Relaxed structures from a DFT study of these cases:
- N on O's site with added H near the interface of amorphous Al2O3 on amorphous InGa3Zn2O8
- N on O's site near the interface of amorphous Al2O3 on amorphous InGa3Zn2O8

They can include metastable forms and reference structures, such as a clean host or a free molecule. Learned potentials proposed many of the starting structures, and made any amorphous part.

A periodic cell (Al52Ga30HIn10NO157Zn20, charge +2), relaxed in HSE06:
271
Lattice="11 0 0 0 11 0 0 0 25.3497" pbc="T T T"
Ga 8.272 3.961 0.202
O 7.824 9.363 0.21
In 2.469 3.849 0.3
O 5.514 7.068 0.327
O 0.288 9.938 0.309
Zn 7.386 0.289 0.669
Zn 3.574 0.757 0.755
Ga 5.488 5.216 0.919
Ga 3.374 7.247 0.945
Ga 9.549 9.165 0.92
O 8.818 5.583 0.99
O 3.627 5.402 1.06
O 5.786 3.245 1.178
In 10.881 6.243 1.222
O 1.494 7.745 1.175
O 8.95 2.953 1.574
Zn 10.901 2.973 1.624
O 0.286 1.091 1.719
O 2.915 2.38 1.726
Zn 1.444 9.682 1.915
O 3.205 10.35 1.996
O 8.93 10.601 2.11
O 6.232 0.443 2.247
O 9.796 7.851 2.307
O 0.511 4.604 2.409
Ga 6.035 2.199 2.637
O 3.928 7.805 2.626
O 5.95 5.623 2.724
Zn 8.178 6.473 2.664
O 7.143 8.109 2.98
Ga 10.218 0.487 3.099
Zn 8.737 3.759 3.277
Ga 5.548 7.384 3.353
Ga 2.757 2.148 3.515
In 7.248 10.089 3.484
O 0.318 9.94 3.581
Ga 3.81 10.217 3.675
O 4.617 2.648 3.868
O 7.264 2.599 3.929
Zn 4.739 4.695 3.888
O 0.901 6.888 3.907
Ga 10.616 8.177 3.923
Ga 1.157 4.985 4.081
O 9.981 1.956 4.237
O 8.66 5.383 4.221
Zn 2.784 7.254 4.165
O 2.795 0.599 4.494
O 5.401 9.871 4.478
O 1.672 3.127 4.576
O 3.046 5.333 4.569
O 2.939 9.017 4.946
O 8.612 10.804 4.9
Zn 1.421 10.248 5.146
Ga 8.292 1.652 5.184
O 5.093 7.309 5.162
Ga 5.461 2.594 5.566
O 5.881 4.387 5.623
O 10.057 8.275 5.632
O 0.459 4.892 5.843
Zn 10.756 2.997 5.859
Ga 4.531 8.921 6
O 6.612 1.273 6.066
In 7.868 5.112 6.147
O 8.761 3.021 6.42
In 2.395 4.094 6.463
Zn 4.81 5.94 6.458
Zn 10.824 6.618 6.604
In 9.068 9.717 6.686
O 4.028 2.496 6.794
Zn 2.547 0.992 6.983
O 1.207 10.565 6.976
O 4.43 10.601 6.979
O 7.067 9.362 7.18
O 1.179 2.531 7.318
Ga 6.228 10.977 7.339
O 9.179 6.057 7.38
O 1.288 7.463 7.536
O 3.453 5.337 7.639
O 6.388 6.151 7.59
O 4.184 8.229 7.79
O 9.104 0.445 7.914
Ga 1.072 9.136 8.111
In 8.239 2.309 8.466
Ga 4.615 2.123 8.563
O 10.215 9.193 8.566
O 6.275 1.315 8.691
Zn 2.785 6.846 8.657
In 6.228 7.99 8.7
Ga 3.907 9.95 8.749
O 3.324 0.887 8.938
Ga 5.856 5.045 9.022
Ga 0.576 2.725 9.065
O 7.408 4.125 9.068
Zn 9.119 5.146 9.05
O 9.907 3.35 9.168
O 4.688 3.663 9.501
O 5.566 9.841 9.536
O 2.225 9.574 9.554
Ga 9.866 10.927 9.587
O 1.657 4.038 9.881
O 5.115 6.48 9.909
Ga 9.552 8.068 9.935
O 0.324 1.096 9.996
O 7.788 7.697 10.001
O 8.451 0.946 10.444
O 9.995 6.35 10.352
Zn 6.537 0.237 10.545
Zn 2.203 0.547 10.539
O 1.92 7.105 10.473
Ga 3.307 3.861 10.694
O 9.962 9.554 11.021
In 0.723 5.532 11.087
O 3.238 2.163 11.386
Ga 2.051 8.714 11.54
Zn 7.826 6.555 11.637
Ga 4.571 6.703 11.652
In 9.658 1.945 11.806
O 10.502 3.803 11.925
H 9.021 4.459 11.938
O 3.633 5.114 11.973
O 5.474 0.386 12.083
O 3.77 8.284 12.07
O 8.094 4.686 12.185
O 2.269 10.562 12.197
O 6.126 6.893 12.575
Ga 9.976 9.156 12.84
N 3.323 2.171 12.861
O 0.7 8.313 12.924
Zn 4.494 9.857 12.939
O 8.581 7.884 12.983
O 10.769 0.736 13.065
O 0.844 5.577 13.174
Ga 1.67 1.146 13.312
Ga 5.163 1.695 13.272
O 5.901 3.377 13.512
O 8.495 2.203 13.608
Zn 3.93 4.044 13.613
Al 10.992 4.104 13.602
Al 7.627 3.834 13.706
Ga 6.892 8.064 13.775
O 1.056 2.853 14.046
O 6.323 9.778 13.95
Al 0.868 7.01 14.145
O 9.661 9.94 14.487
Ga 9.526 0.903 14.677
O 3.404 9.096 14.744
O 9.702 4.397 14.762
O 7.418 5.279 14.846
O 1.973 0.728 15.121
O 5.316 1.208 15.146
O 4.201 5.573 15.103
O 10.424 7.096 15.133
O 2.159 6.707 15.272
O 5.791 7.412 15.268
Al 3.845 7.452 15.324
Al 6.382 10.78 15.389
Al 9 6.017 15.491
O 3.208 3.263 15.605
Al 2.22 10.081 15.555
Al 5.877 5.568 15.71
Al 9.95 8.717 15.738
Al 1.409 2.421 15.765
O 7.994 0.34 15.888
Al 2.573 5.003 15.939
O 10.541 1.877 15.98
O 8.346 7.891 16.002
O 0.663 9.369 16.145
Al 4.723 2.545 16.247
O 0.91 4.196 16.304
Al 9.915 3.538 16.47
O 5.816 3.911 16.563
O 5.794 9.637 16.605
Al 6.736 8.034 16.765
O 8.216 2.78 16.992
O 9.045 5.099 17.054
O 3.953 7.715 17.143
O 2.909 10.314 17.24
O 6.655 6.17 17.298
Al 7.375 4.286 17.4
Al 8.033 1.109 17.494
O 1.633 2.199 17.648
Al 4.374 9.37 17.587
O 2.719 5.265 17.687
O 4.335 1.738 17.758
Al 0.968 9.433 17.897
Al 2.746 0.919 18.206
Al 1.208 4.312 18.217
O 10.48 3.38 18.295
Al 2.924 6.884 18.32
O 6.646 0.496 18.407
O 10.251 8.975 18.369
O 9.486 0.701 18.45
Al 0.026 1.676 18.505
O 1.509 7.895 18.466
O 6.933 8.376 18.508
O 1.017 0.028 18.66
O 0.185 5.692 18.672
Al 9.54 4.954 19.017
Al 7.309 6.672 18.981
O 7.612 4.544 19.146
Al 10.746 7.34 19.136
O 9.025 6.72 19.242
Al 5.252 1.337 19.283
O 4.657 9.451 19.306
Al 9.544 10.222 19.438
Al 6.459 9.809 19.578
O 3.429 0.773 19.833
O 3.656 6.683 19.901
O 1.965 4.139 20.003
O 0.593 1.795 20.228
O 6.06 2.665 20.228
O 6.114 6.213 20.182
O 8.068 10.115 20.293
Al 6.267 4.453 20.513
Al 1.076 0.07 20.556
O 2.122 9.633 20.635
O 5.711 0.223 20.689
O 9.868 4.63 20.771
Al 3.026 5.326 20.812
O 0.182 7.39 20.846
Al 3.856 10.226 20.814
O 10.508 10.309 20.867
Al 5.073 7.381 21.029
Al 1.398 2.956 21.209
O 6.327 8.672 21.226
O 4.458 4.429 21.377
Al 6.681 1.524 21.566
Al 0.169 5.71 21.63
Al 1.757 8.092 21.576
O 3.729 8.393 21.845
O 8.345 2.214 21.94
O 1.968 6.217 21.915
Al 7.68 9.564 21.926
O 7.258 4.728 22.043
Al 8.867 3.985 22.06
O 2.748 2.355 22.229
O 1.069 0.353 22.344
O 0.62 3.971 22.393
Al 4.223 3.207 22.612
O 3.951 10.888 22.592
Al 10.675 10.168 22.659
O 7.122 0.058 22.823
O 5.19 6.627 22.803
O 9.156 9.016 22.757
O 5.679 2.247 22.876
O 10.05 5.892 23.027
Al 2.533 0.792 23.091
O 0.87 8.798 23.076
Al 6.623 5.761 23.332
Al 4.281 8.013 23.482
Al 8.719 1.645 23.596
Al 9.377 7.418 23.557
Al 5.446 10.882 23.556
O 10.041 0.517 23.95
O 9.289 3.54 23.863
O 7.647 7.101 23.892
Al 0.022 4.138 24.013
O 5.529 9.162 24.042
O 4.099 3.438 24.363
O 2.952 8.007 24.61
O 6.609 4.59 24.714
O 2.156 0.625 24.766
Al 5.748 2.578 24.768
Al 1.096 8.415 24.81
O 7.544 1.938 24.888
O 5.196 0.833 25.023
O 0.559 2.708 25.032
O 0.942 5.226 25.04
O 10.304 7.766 25.022
Al 6.686 8.178 24.976
Al 0.438 0.821 25.252

A periodic cell (Al52Ga30HIn10NO157Zn20, charge +1, net moment 1 μB), relaxed in HSE06:
271
Lattice="11 0 0 0 11 0 0 0 25.3497" pbc="T T T"
Ga 8.354 3.952 0.22
O 7.861 9.369 0.208
O 0.265 9.911 0.278
In 2.517 3.909 0.41
O 5.584 7.221 0.65
Zn 7.541 0.308 0.679
Zn 3.558 0.695 0.666
Ga 5.532 5.258 0.923
Ga 9.577 9.085 0.922
Ga 3.449 7.359 0.952
O 3.68 5.486 1.095
O 8.954 5.508 1.119
O 5.787 3.194 1.186
In 10.986 6.201 1.225
O 1.519 7.729 1.151
O 8.962 2.875 1.6
O 0.334 0.998 1.746
O 2.961 2.315 1.673
Zn 10.916 2.884 1.672
O 3.27 10.129 1.732
Zn 1.428 9.7 1.889
O 8.991 10.546 2.128
O 6.293 0.36 2.174
O 0.745 4.49 2.337
O 9.895 7.804 2.331
Ga 6.061 2.101 2.595
O 6.006 5.536 2.744
O 3.95 7.833 2.725
Zn 8.318 6.418 2.753
Ga 10.291 0.379 3.149
O 7.267 8.014 3.059
Zn 8.675 3.681 3.285
Ga 5.633 7.31 3.29
Ga 3.859 9.892 3.434
In 7.308 10.018 3.445
Ga 2.841 2.026 3.459
O 0.389 9.846 3.615
O 4.672 2.551 3.841
O 7.286 2.433 3.946
Zn 4.812 4.584 3.878
O 0.981 6.747 3.877
Ga 10.734 8.081 3.968
O 2.882 0.363 4.138
Ga 1.283 4.842 4.064
O 10.028 1.849 4.289
O 8.715 5.255 4.3
Zn 2.84 7.142 4.258
O 5.441 9.753 4.345
O 1.771 2.968 4.577
O 3.135 5.216 4.633
O 8.668 10.672 4.917
O 2.989 8.915 5.002
O 5.179 7.215 5.118
Zn 1.634 10.328 5.139
Ga 8.346 1.52 5.216
Ga 5.546 2.462 5.525
O 5.96 4.271 5.588
O 10.093 8.018 5.666
O 0.57 4.737 5.82
Zn 10.737 2.948 5.859
Ga 4.658 8.849 5.919
O 6.696 1.162 6.122
In 7.864 4.994 6.214
Zn 4.864 5.844 6.379
O 8.793 2.88 6.498
In 2.488 3.866 6.481
Zn 10.81 6.347 6.646
O 4.106 2.461 6.702
In 9.174 9.582 6.676
O 0.677 10.286 6.768
O 4.628 10.423 6.95
O 7.177 9.16 7.236
Ga 6.387 10.809 7.382
O 0.995 2.535 7.479
O 9.248 5.697 7.509
O 6.364 5.997 7.631
O 3.66 5.094 7.698
O 1.312 7.095 7.652
O 4.276 8.044 7.731
Zn 1.5 0.653 7.83
Ga 0.919 8.81 7.921
O 8.89 0.289 8
Ga 4.49 1.926 8.405
In 8.081 2.222 8.47
Zn 2.991 6.727 8.649
O 10.141 8.988 8.584
Ga 3.934 9.769 8.611
O 6.167 1.174 8.692
In 6.244 7.808 8.746
O 3.229 0.695 8.804
Ga 5.499 4.829 8.934
O 7.167 3.986 9.095
O 2.148 9.467 9.081
Ga 0.377 2.732 9.24
Zn 8.832 5.139 9.293
O 0.313 0.838 9.638
O 9.657 3.167 9.638
O 4.497 3.31 9.614
O 5.551 9.683 9.582
Ga 9.686 10.836 9.669
O 4.899 6.303 9.915
O 7.858 7.229 9.948
O 1.559 3.938 10.003
Ga 9.558 7.902 9.983
Zn 2.224 0.07 10.441
O 10.24 6.266 10.36
Zn 6.299 0.244 10.54
O 8.267 0.869 10.517
Ga 3.146 3.341 10.849
O 2.385 6.957 10.8
O 9.803 9.455 11.044
In 0.905 5.514 11.254
N 2.324 1.754 11.452
O 3.228 9.773 11.47
In 9.155 2.348 11.685
Zn 7.659 6.378 11.745
Ga 4.242 6.471 11.679
O 3.545 4.7 12.036
O 5.331 1.023 12.054
H 9.731 4.45 12.144
Ga 2.238 8.397 12.051
O 10.588 3.878 12.181
O 8.244 4.576 12.152
O 5.917 6.993 12.359
O 10.376 1.033 12.873
Ga 1.216 1.312 12.935
Ga 9.802 9.099 12.88
Zn 4.193 10.588 12.934
O 8.345 7.945 12.98
O 0.598 8.325 13.01
O 3.459 7.514 13.146
Ga 6.164 1.914 13.38
O 0.806 5.644 13.354
O 8.04 2.105 13.548
O 6.02 3.715 13.649
Ga 6.583 8.24 13.553
O 2.171 10.917 13.613
Zn 4.156 4.239 13.768
Al 7.821 4.151 13.819
O 6.111 10.03 13.787
O 1.257 2.758 14.004
Al 0.143 4.125 13.984
Al 0.758 7.087 14.318
O 9.665 10.022 14.472
Ga 9.439 0.941 14.613
O 9.482 4.072 14.65
O 7.469 5.643 14.803
Al 3.754 7.533 14.968
O 5.459 1.409 15.088
O 4.198 5.728 15.082
O 5.785 7.622 15.163
O 3.498 9.328 15.229
O 10.322 7.27 15.29
Al 2.116 10.452 15.298
Al 6.35 10.87 15.344
O 2.089 6.862 15.396
O 3.28 3.456 15.473
Al 5.874 5.811 15.68
Al 8.772 6.483 15.744
Al 1.468 2.553 15.802
O 0.834 4.33 15.801
O 7.97 0.41 15.855
O 10.504 1.934 15.891
Al 2.536 5.15 15.87
Al 9.98 8.976 15.958
O 0.699 9.638 16.049
O 2.282 1.016 16.061
O 8.313 8.207 16.142
Al 4.764 2.729 16.173
Al 9.747 3.55 16.423
O 5.821 4.137 16.494
O 5.789 9.797 16.592
Al 6.663 8.222 16.798
Al 4.146 9.343 16.947
O 8.088 2.87 16.987
O 8.993 5.186 16.963
O 4.078 7.617 17.07
O 6.718 6.373 17.222
Al 7.325 4.429 17.406
Al 7.97 1.193 17.476
O 2.611 5.275 17.619
O 2.868 10.24 17.596
O 4.354 1.958 17.661
O 1.58 2.614 17.762
Al 1.147 9.628 17.799
Al 2.713 1.071 17.919
O 10.254 9.127 18.114
O 10.361 3.491 18.198
Al 2.871 6.945 18.158
O 1.45 7.969 18.265
O 6.577 0.605 18.363
O 9.424 0.83 18.418
Al 1.248 4.346 18.391
Al 10.969 1.828 18.523
O 6.922 8.52 18.529
O 0.937 0.243 18.573
O 0.182 5.744 18.591
Al 9.528 5.073 18.974
Al 7.316 6.819 18.986
Al 10.807 7.444 18.986
O 7.565 4.788 19.121
O 9.061 6.868 19.116
Al 5.195 1.538 19.208
Al 9.545 10.297 19.326
O 4.69 9.367 19.494
Al 6.429 9.995 19.524
O 3.427 0.951 19.656
O 3.513 6.778 19.77
O 6.026 2.887 20.142
O 1.943 4.266 20.097
O 6.01 6.436 20.128
O 0.533 1.931 20.232
O 8.072 10.21 20.222
Al 1.061 0.185 20.464
Al 6.194 4.682 20.55
Al 4.927 7.847 20.535
O 5.714 0.438 20.632
O 2.153 9.76 20.576
O 9.865 4.707 20.689
O 0.254 7.493 20.697
Al 3.835 10.477 20.653
O 10.526 10.342 20.756
Al 3.014 5.5 20.854
Al 1.369 3.036 21.259
O 6.317 8.787 21.307
O 4.432 4.582 21.397
Al 6.642 1.78 21.483
Al 1.788 8.174 21.527
Al 0.126 5.825 21.563
O 3.679 8.249 21.829
O 1.885 6.282 21.949
Al 7.706 9.641 21.859
O 8.317 2.364 21.953
O 7.251 4.877 22.034
Al 8.93 4.211 22.138
O 1.065 0.443 22.256
O 2.747 2.452 22.258
O 0.498 4.005 22.405
O 3.957 10.937 22.473
Al 10.696 10.209 22.576
Al 4.202 3.368 22.662
O 9.163 9.077 22.693
O 7.174 0.151 22.806
O 5.683 2.424 22.844
O 9.855 6.034 22.786
Al 2.536 0.828 23.038
O 0.886 8.863 23.026
O 5.082 6.442 23.344
Al 6.636 5.787 23.427
Al 4.274 7.948 23.437
Al 8.533 1.425 23.461
Al 9.322 7.495 23.532
Al 5.437 10.855 23.483
O 10.008 0.496 23.865
O 9.303 3.738 23.929
O 7.637 7.15 23.976
O 5.5 9.163 24.021
Al 0.069 3.972 24.074
O 4.102 3.487 24.418
O 2.963 8.07 24.605
O 2.124 0.561 24.688
Al 5.745 2.58 24.77
O 6.689 4.626 24.822
Al 1.122 8.424 24.768
O 5.149 0.856 24.9
O 7.56 1.918 24.861
O 0.96 5.155 25.006
O 10.333 7.728 24.974
Al 6.644 8.223 25.014
O 0.541 2.603 25.078
Al 0.422 0.764 25.23

A periodic cell (Al52Ga30HIn10NO157Zn20), relaxed in HSE06:
271
Lattice="11 0 0 0 11 0 0 0 25.3497" pbc="T T T"
Ga 8.375 3.953 0.21
O 7.87 9.363 0.226
O 0.284 9.902 0.277
In 2.531 3.903 0.392
Zn 7.542 0.304 0.694
Zn 3.577 0.707 0.673
O 5.615 7.198 0.702
Ga 5.546 5.243 0.932
Ga 9.589 9.089 0.931
Ga 3.445 7.337 0.972
O 3.69 5.47 1.11
O 8.949 5.508 1.138
O 5.78 3.191 1.182
In 10.983 6.196 1.242
O 1.519 7.72 1.177
O 8.989 2.878 1.583
O 0.346 0.997 1.729
O 2.961 2.326 1.682
Zn 10.942 2.886 1.663
O 3.283 10.153 1.755
Zn 1.446 9.703 1.891
O 8.999 10.549 2.142
O 6.302 0.369 2.194
O 9.9 7.816 2.345
O 0.727 4.499 2.365
Ga 6.072 2.116 2.601
O 3.946 7.838 2.73
O 6.011 5.529 2.761
Zn 8.322 6.453 2.758
Ga 10.311 0.389 3.141
O 7.259 8.034 3.076
Zn 8.694 3.733 3.245
Ga 5.629 7.31 3.277
Ga 2.844 2.047 3.47
Ga 3.865 9.923 3.459
In 7.313 10.033 3.479
O 0.408 9.863 3.618
O 4.681 2.566 3.847
O 7.32 2.48 3.909
Zn 4.799 4.599 3.885
O 0.98 6.76 3.905
Ga 10.742 8.105 3.979
Ga 1.283 4.854 4.089
O 2.884 0.39 4.159
O 10.06 1.854 4.279
O 8.728 5.286 4.289
Zn 2.841 7.159 4.269
O 5.44 9.788 4.381
O 1.782 2.99 4.592
O 3.135 5.235 4.646
O 8.673 10.699 4.94
O 2.984 8.937 5.002
O 5.167 7.243 5.114
Ga 8.359 1.558 5.176
Zn 1.634 10.356 5.162
Ga 5.526 2.495 5.542
O 5.961 4.294 5.594
O 10.105 8.069 5.673
O 0.577 4.752 5.847
Zn 10.758 2.944 5.87
Ga 4.634 8.864 5.941
O 6.692 1.186 6.062
In 7.866 5.028 6.197
Zn 4.864 5.875 6.378
O 8.797 2.909 6.458
In 2.481 3.883 6.525
Zn 10.838 6.398 6.645
O 4.105 2.475 6.729
In 9.217 9.635 6.719
O 0.725 10.302 6.81
O 4.601 10.452 6.968
O 7.198 9.229 7.262
Ga 6.366 10.851 7.31
O 1.008 2.524 7.471
O 9.239 5.787 7.46
O 6.364 6.054 7.622
O 3.687 5.115 7.702
O 1.357 7.122 7.651
O 4.274 8.086 7.756
Zn 1.526 0.665 7.898
O 9.003 0.341 8.035
Ga 0.957 8.827 7.975
Ga 4.513 1.961 8.437
In 8.125 2.259 8.438
O 6.203 1.199 8.64
O 10.177 8.989 8.585
Zn 2.999 6.723 8.71
Ga 3.944 9.81 8.658
In 6.244 7.854 8.754
O 3.261 0.73 8.874
Ga 5.507 4.863 8.918
O 7.182 4.028 9.033
Zn 8.866 5.179 9.228
O 2.16 9.517 9.152
Ga 0.419 2.795 9.255
O 9.69 3.271 9.499
O 4.542 3.34 9.639
O 5.548 9.713 9.649
O 0.383 0.912 9.717
Ga 9.733 10.954 9.747
O 1.662 4.028 9.83
O 4.883 6.332 9.908
O 7.842 7.293 9.956
Ga 9.541 7.958 9.981
O 10.196 6.306 10.339
Zn 2.262 0.143 10.546
Zn 6.427 0.309 10.466
O 8.317 1.031 10.496
Ga 3.115 3.385 10.819
O 2.335 6.952 10.806
O 9.795 9.517 11.047
In 0.836 5.473 11.209
N 2.547 1.79 11.636
In 9.145 2.629 11.636
O 3.244 9.78 11.562
Zn 7.747 6.304 11.701
Ga 4.286 6.443 11.692
O 10.952 3.626 11.931
O 5.457 0.961 12.034
O 3.552 4.718 12.032
H 3.369 1.456 12.136
O 8.181 4.478 12.141
Ga 2.232 8.373 12.076
O 5.99 6.935 12.341
Zn 4.644 10.26 12.693
O 10.255 1.194 12.843
Ga 1.109 1.435 12.876
Ga 9.858 9.095 12.873
O 8.449 7.862 12.961
O 0.589 8.234 13.001
O 3.514 7.494 13.117
O 0.705 5.589 13.337
Ga 6.167 1.929 13.382
O 1.616 10.826 13.514
O 8 2.151 13.621
Ga 6.71 8.102 13.579
O 5.964 3.715 13.68
Al 0.05 4.009 13.66
Al 7.824 4.095 13.831
Zn 4.087 4.2 13.768
O 6.248 9.925 13.769
O 1.234 2.8 14.094
Al 0.694 7.002 14.317
O 9.66 10.023 14.442
Ga 9.438 0.969 14.566
O 9.548 4.037 14.595
O 7.487 5.607 14.794
Al 3.719 7.479 14.938
O 5.469 1.356 15.066
O 4.194 5.691 15.094
O 5.78 7.574 15.135
O 3.373 9.321 15.109
Al 1.946 10.443 15.135
O 2.064 6.772 15.342
O 10.302 7.261 15.326
Al 6.401 10.846 15.313
O 3.283 3.417 15.491
Al 5.876 5.749 15.66
Al 8.755 6.475 15.763
O 8.003 0.368 15.852
O 10.516 1.884 15.911
Al 1.432 2.481 15.852
Al 2.538 5.094 15.912
Al 9.948 8.979 15.935
O 2.287 0.93 16.02
O 8.265 8.21 16.096
O 0.659 9.611 16.074
Al 4.778 2.685 16.155
O 0.854 4.25 16.157
Al 9.867 3.563 16.398
O 5.847 4.088 16.492
O 5.742 9.787 16.522
Al 6.601 8.197 16.761
Al 4.068 9.379 16.756
O 8.148 2.844 16.95
O 9.018 5.157 16.94
O 4.056 7.656 16.992
O 6.727 6.351 17.192
Al 8.026 1.179 17.45
Al 7.368 4.374 17.383
O 4.371 1.909 17.644
O 2.691 5.288 17.647
O 2.907 10.19 17.666
O 1.602 2.498 17.808
Al 1.16 9.599 17.799
Al 2.736 1.008 17.919
O 10.247 9.087 18.141
O 10.365 3.445 18.233
Al 1.228 4.324 18.239
Al 2.918 6.965 18.158
O 6.604 0.591 18.32
O 1.462 7.94 18.257
O 9.422 0.788 18.463
O 6.902 8.515 18.478
O 0.934 0.181 18.613
Al 10.984 1.787 18.561
O 0.179 5.722 18.582
Al 7.319 6.812 18.945
Al 9.539 5.04 18.974
Al 10.813 7.418 18.971
O 7.579 4.756 19.096
O 9.058 6.842 19.096
Al 5.208 1.531 19.203
Al 6.45 10.047 19.405
Al 9.539 10.24 19.353
O 4.787 9.347 19.636
O 3.478 0.917 19.665
O 3.546 6.8 19.777
O 1.938 4.243 20.034
O 6.031 2.892 20.125
O 6.033 6.423 20.101
O 8.043 10.069 20.223
O 0.534 1.88 20.273
Al 1.049 0.138 20.493
Al 6.21 4.681 20.527
O 5.8 0.449 20.617
Al 4.979 7.824 20.628
O 2.166 9.73 20.596
O 9.855 4.695 20.697
O 0.253 7.481 20.688
Al 3.841 10.449 20.674
Al 3.006 5.474 20.786
O 10.502 10.322 20.794
Al 1.385 3.04 21.22
O 4.435 4.585 21.374
Al 6.649 1.802 21.473
Al 0.129 5.811 21.544
Al 1.801 8.135 21.533
O 6.327 8.594 21.58
O 1.891 6.244 21.91
O 3.67 8.212 21.877
Al 7.689 9.565 21.888
O 8.322 2.341 21.97
O 7.254 4.87 22.032
Al 8.932 4.198 22.146
O 2.757 2.438 22.236
O 1.085 0.38 22.287
O 0.519 3.992 22.391
O 3.992 10.93 22.475
Al 4.204 3.373 22.643
Al 10.7 10.167 22.603
O 9.172 9.053 22.726
O 7.185 0.099 22.838
O 5.695 2.438 22.834
O 9.879 6.029 22.791
Al 2.557 0.82 23.035
O 0.887 8.811 23.04
Al 6.646 5.779 23.432
O 5.078 6.406 23.419
Al 8.516 1.357 23.459
Al 4.292 7.928 23.471
Al 5.454 10.818 23.511
Al 9.332 7.473 23.553
O 10.016 0.475 23.878
O 9.32 3.763 23.931
O 7.654 7.119 24.023
Al 0.086 3.979 24.058
O 5.468 9.155 24.127
O 4.104 3.48 24.402
O 2.966 8.04 24.631
O 2.149 0.568 24.692
Al 5.761 2.586 24.757
O 6.701 4.598 24.82
Al 1.129 8.397 24.782
O 5.162 0.863 24.899
O 7.573 1.904 24.858
O 0.967 5.155 25.016
O 10.339 7.713 25
Al 6.656 8.202 25.048
O 0.56 2.605 25.064
Al 0.438 0.762 25.217
